RPBE//rev-vdW-DF2 gives the dissociation of adsorbed N(CH3)2 into adsorbed CH3NCH2 and H on Ru(0001) (remark: not checked against measurements) a reaction energy (each species adsorbed separately) of -0.29 eV. rev-vdW-DF2 gives the dissociation of adsorbed CHCH2CH2C into adsorbed CCH2CH2C and H on Ir(211) (remark: not checked against measurements) a reaction energy (each species adsorbed separately) of -0.50 eV. optB88-vdW//rev-vdW-DF2 gives the cleavage of adsorbed SiH2CH3 into adsorbed SiHCH3 and one H adatom on the Si-terminated (021) face of TiSi2 in the C49 structure (lattice constants ordered a < c < b) (remark: not checked against measurements) a reaction energy (each species adsorbed separately) of 0.02 eV. ωB97M-V//r²SCAN+rVV10 predicts that the reaction O-H* + HfCl4 → O-HfCl3* + HCl at a full inhibitor layer of bis(dimethylamino)dimethylsilane (bound by SiMe2(NMe2)2 + H* → SiC4H12N* + C2H7N; 1.7 per nm²) on amorphous HfO2 with 6.7 OH per 100 Å² of surface (A = 1.19 nm² per cell) (remark: not checked against measurements; one patch of a glass that a learned potential made; other bonds change too) has a reaction energy (from the separated reactants to the adsorbed products) of -2.42 eV and a reaction energy (from the separated reactants to the separated products) of -2.06 eV. rev-vdW-DF2 predicts that Cl* + NH3* → HCl* + NH2* on Si-terminated NbSi2(10-12) (remark: not checked against measurements) has a reaction energy (each species adsorbed separately) of 0.84 eV. optB88-vdW//rev-vdW-DF2 predicts that the dissociation of adsorbed Rh(CH2CHCH2)(CO)2 into adsorbed Rh(CH2CHCH)(CO)2 and H on Rh(211) (remark: this method puts whole depositions too far uphill) has a reaction energy (each species adsorbed separately) of -0.10 eV. HSE06-D3(BJ)//r²SCAN+rVV10 predicts that the etch step (*Si)(*SiH)SiF2 + H2O2(g) → (*Si)SiF2(OH) + *SiH(OH) (H2O2 breaking the Si-Si chain bond; once the site has reacted with 1 HF) on H-terminated Si(110) (one H per surface Si atom) (simulation cell of 1.25 nm²) (remark: not checked against measurements) has a reaction energy (from the separated reactants to the product) of -4.69 eV and a reaction energy (from the separated reactants to the product, at the best site found) of -4.76 eV. rev-vdW-DF2//r²SCAN+rVV10 gives the reaction O-H* + MoO2Cl2 → O-MoO2Cl* + HCl on a-WO3 surface (4.1 OH nm⁻²) representing the native oxide of tungsten (A = 1.46 nm² per cell) (remark: not checked against measurements; one patch of a glass that a learned potential made) a reaction energy (from the separated reactants to the separated products, with the surface annealed) of -0.02 eV. r²SCAN+rVV10 gives the etch step NF3(g) → F (on 1 Si) + NF2 (near the surface, with no covalent bond to it) (NF3 breaking its N-F bond) on clean Si–Co–Si-terminated CoSi2(111) (surface area of 1.10 nm² per cell) (remark: not checked against measurements; the path was followed in a higher electronic state) a reaction energy (from the separated reactants to the product) of -2.50 eV. rev-vdW-DF2 predicts that the reaction CN* → C* + N* on Hf/N-terminated HfN(100) (remark: not checked against measurements; the program warned about an electronic state) has a reaction energy (each species adsorbed separately) of 2.49 eV. rev-vdW-DF2//r²SCAN+rVV10 predicts that the reaction BuCN → C5H8N* + H* (by C-H scission, with the H going to the surface's N; BuCN = pentanenitrile) on clean (100)-oriented TiN surface (A = 1.16 nm² per cell) (remark: not checked against measurements) has a reaction energy (from the separated reactants to the adsorbed products) of -0.24 eV. rev-vdW-DF2 on r²SCAN+rVV10 geometries predicts that the reaction Si-O + HF → Si-F + H-O of one molecule with one Si-O bond in amorphous Si36F8O68 representing fluorosilicate glass (SiOF) with 7 at.% F (average of 3 typical bonds) (remark: the same calculation in r2SCAN+rVV10 missed its lab check on reaction energies; the glass is a bond-switching model) has a reaction energy (from the free gas and the empty glass, negative if favourable) of 0.03 eV. RPBE//r²SCAN+rVV10 gives the etch step (*N)3Si(NH2) + HF(g) + HF(g) → (*N)2SiF(NH2) + *NH + HF(g) (HF breaking the Si-N back bond, with a second HF as the proton's relay) on amorphous Si3N4 with 4.3 NH2 and 4.3 NH per nm² (at one SiN₄ unit with initial-state Si–N distances of 1.73, 1.73, 1.79 and 1.79 Å, lateral cell area 1.16 nm²) (remark: not checked against measurements; its edge-sharing tetrahedra may be unusually reactive; one patch of a glass that a learned potential made; one site of one small amorphous model; the surface is metastable, as it has a lower form) a reaction energy (from the separated reactants to the separated products) of -1.51 eV, a reaction energy (from the separated reactants to the adsorbed products, before desorption) of -1.94 eV and a desorption energy of the gaseous product of 0.43 eV. RPBE//r²SCAN+rVV10 predicts that the reaction O-H* + O-SiPh(OMe)2* → (O)2SiPh(OMe)* + MeOH (later ligand exchange; following O-H* + SiPh(OMe)3 → O-SiPh(OMe)2* + MeOH; the grafted Si is bonded to one O of the surface) on amorphous SiO2 with 4.1×10¹⁴ OH/cm² (A = 1.45 nm² per surface cell) (remark: not checked against measurements; one patch of a glass that a learned potential made) has a reaction energy (to the separated products, at the best site found) of 0.03 eV. rev-vdW-DF2//r²SCAN+rVV10 predicts that the reaction Ru(tmm)(CO)3 → Ru(tmm)(CO)2* + CO (Ru(tmm)(CO)3 = tricarbonyl(trimethylenemethane)ruthenium) at a full inhibitor layer of 3-hexyne (bound by hexyne + H* → C6H11*; 2.7 per nm²) on amorphous TiO2 with 4.1 OH per 100 Å² of surface (A = 1.46 nm² per cell) (remark: not checked against measurements; one patch of a glass that a learned potential made) has a reaction energy (from the separated reactants to the adsorbed products) of 1.95 eV and a reaction energy (from the separated reactants to the separated products) of 2.16 eV. optB88-vdW//rev-vdW-DF2 predicts that the reaction HI* → H* + I* on Si-terminated tetragonal MoSi2(112) (remark: not checked against measurements) has a reaction energy (each species adsorbed separately) of -1.81 eV. optB88-vdW//rev-vdW-DF2 predicts that Si(CH3)2(OC(CH3)(CHC(CH3)(O)))* → acac* + Si(CH3)2* on Ni(111) (acac: acetylacetonate) (remark: not checked against measurements) has a reaction energy (each species adsorbed separately) of 0.34 eV. r²SCAN+rVV10//rev-vdW-DF2 predicts that the reaction Sc(CH3NC(CH3)NCH2)(Me-amd)* → Sc(Me-amd)* + CH3NC(CH3)NCH2* on Al/Sc-terminated Al3Sc(111) (Me-amd: N,N'-dimethylacetamidinate) (remark: this method puts whole depositions too far uphill) has a reaction energy (each species adsorbed separately) of 0.42 eV. optB88-vdW//rev-vdW-DF2 gives the reaction WO2Cl2* + Si* → WO2Cl* + SiCl* on W(110) (remark: this method puts whole depositions too far uphill; a pose with a barely broken bond is lower) a reaction energy (each species adsorbed separately) of 0.04 eV. PBE0-D3(BJ) on r²SCAN+rVV10 geometries gives the reaction Si-H + H2S → Si-SH + H2 of one molecule with one Si-H bond in amorphous hydrogenated silicon nitride (SiN:H) with 20 atomic percent hydrogen (simulation cell Si44N62H26) (attack at Si bearing 1 H and 3 N, leaving H attached to 1 Si, one 1.48 Å bond chosen as representative) (remark: the same calculation in r2SCAN+rVV10 missed its lab check on reaction energies; the glass is a bond-switching model) a reaction energy (from the free gas and the empty glass, with the by-product removed to the gas, negative if favourable) of -0.29 eV. r²SCAN+rVV10//rev-vdW-DF2 predicts that the surface step SiFI2(ads) → SiI2(ads) + F(ads) on CsCl-structured RuSi(110) with mixed Ru/Si termination (remark: not checked against measurements) has a reaction energy (each species adsorbed separately) of 1.37 eV. optB88-vdW//rev-vdW-DF2 gives the reaction CH2OH* → HCHO* + H* on Al-terminated Al3Ti(110) (remark: not checked against measurements) a reaction energy (each species adsorbed separately) of -0.46 eV. r²SCAN+rVV10//rev-vdW-DF2 gives the reaction C2* → 2 C* on Al/Ni-terminated NiAl(110) (remark: not checked against measurements) a reaction energy (each species adsorbed separately) of 0.20 eV. r²SCAN+rVV10//rev-vdW-DF2 gives H* + MoO2Cl2* → HCl* + MoO2Cl* on Si-terminated Mo5Si3(110) (remark: this method puts whole depositions too far uphill) a reaction energy (each species adsorbed separately) of 1.29 eV. r²SCAN+rVV10//rev-vdW-DF2 gives Cl atom transfer from adsorbed MoO2Cl2 to the Si-terminated Mo3Si(110) surface, leaving MoO2Cl* (remark: this method puts whole depositions too far uphill) a reaction energy (each species adsorbed separately) of -0.15 eV. optB88-vdW//rev-vdW-DF2 gives the reaction Al(CH3CH(CH3)O)* → Al* + CH3CH(CH3)O* on Al-terminated γ-TiAl(110) (remark: this method puts whole depositions too far uphill) a reaction energy (each species adsorbed separately) of 0.38 eV. r²SCAN+rVV10//rev-vdW-DF2 gives the reaction Mo((CH3)3CN)(N(CH3)2)2* → Mo(N(CH3)2)2* + (CH3)3CN* on Mo(110) (remark: this method puts whole depositions too far uphill) a reaction energy (each species adsorbed separately) of -1.08 eV. r²SCAN+rVV10 gives the reaction TaCl5 → TaCl4* + Cl* at a full inhibitor layer of aniline (bound by aniline → C6H6N* + ½ H2; 5.4 per nm²), less one molecule per cell, on bare Cu(111) (1.48 nm² cell) (remark: not checked against measurements) a reaction energy (from the separated reactants to the adsorbed products) of 1.22 eV. optB88-vdW//rev-vdW-DF2 gives Cl atom transfer from adsorbed SiBrCl2 to the Si-terminated TaSi2(10-12) surface, leaving SiBrCl* (remark: not checked against measurements) a reaction energy (each species adsorbed separately) of -0.17 eV. RPBE//rev-vdW-DF2 gives *CH3OH → *CH3 + *OH on β-Mo2N(001) (Mo/N-terminated) (remark: not checked against measurements) a reaction energy (each species adsorbed separately) of -0.76 eV. ωB97M-V//r²SCAN+rVV10 gives the ligand transfer F* + BBr3 → Br* + BFBr2, which hands Br to a top Ga atom (originally bonded to 3 F and 2 O) on fluorinated β-Ga2O3(010), with 11.6 F per nm² (1.37 nm² cell) (remark: not checked against measurements; the ligand ends on another atom; the surface is metastable, as it has a lower form) a reaction energy (from the separated reactants to the separated products) of -1.23 eV. r²SCAN+rVV10//rev-vdW-DF2 predicts that bond cleavage in adsorbed SiHN(C(CH3)(NCH(CH3)2))(CH(CH3)2) yielding the adsorbates iPr-amd and SiH on silicon-terminated NiSi2(111) (iPr-amd: N,N'-diisopropylacetamidinate) (remark: not checked against measurements) has a reaction energy (each species adsorbed separately) of -0.06 eV.